We ran r2SCAN+rVV10 on one Cl2 molecule in amorphous SiO2 structure of typical density obtained via bond-switching moves (at one cell's bottleneck, in a ring of 8 Si and 8 O atoms, centred 2.34 Å from the nearest atom of the undisturbed glass, closest contact Cl to O 2.75 Å, at the transition state) (remark: the glass is a bond-switching model) and found that its Bader charge of the molecule is 0.01 e, its bond length in the molecule is 1.973 Å, its largest displacement of an atom of the glass is 0.42 Å and its strain energy of the glass is 0.38 eV.